## monoclinic Au<sub>6</sub>Co<sub>2</sub>Pd (C2/m)
HISS results
electronic density of states near the Fermi level (within about 0.4 eV): 0.235 states/eV per atom
spin polarization near the Fermi level: -4.38 %
maximum site-projected spin moment: 2.042 Bohr magnetons

## tetragonal NbRh (P4/mmm)
LDA results
electronic density of states near the Fermi level (within about 0.4 eV): 0.883 states/eV per atom

## Ti5Ta5Si6 (Amm2), neutral Ti-on-Ta antisite (next to 5 Si, 4 Ta and 6 Ti), 32-atom cell
HSEsol results
electronic density of states near the Fermi level (within about 0.4 eV): 0.522 states/eV per atom

## LaPdGa2Si (C2), In substituting for Si, 1 in 5
r2SCAN+rVV10 results
electronic density of states near the Fermi level (within about 0.4 eV): 0.295 states/eV per atom

## IrRh2Pt (P4/mmm), Au substituting for Rh, 1 in 16
GGA-PBEsol results
electronic density of states near the Fermi level (within about 0.4 eV): 1.221 states/eV per atom

## Ta11Mo5 (Pm), neutral Ta vacancy (site 5 of 8), 32-atom cell
r²SCAN results
electronic density of states near the Fermi level (within about 0.4 eV): 0.927 states/eV per atom

## orthorhombic In<sub>3</sub>Ir<sub>5</sub> (Cmmm), neutral In vacancy (next to 4 In and 8 Ir), cell size N<sub>atoms</sub> = 32
HSE results
electronic density of states near the Fermi level (within about 0.4 eV): 0.575 states/eV per atom

## trigonal Co<sub>7</sub>Fe<sub>5</sub> (P3m1), substitutional Mn on the Co site (site 7 of 7), x_Mn = 4.76%
GGA-PBEsol results
remark: doubtful
electronic density of states near the Fermi level (within about 0.4 eV): 1.409 states/eV per atom
spin polarization near the Fermi level: -5.25 %
total spin moment per cell: 24.1 Bohr magnetons
maximum site-projected spin moment: 2.067 Bohr magnetons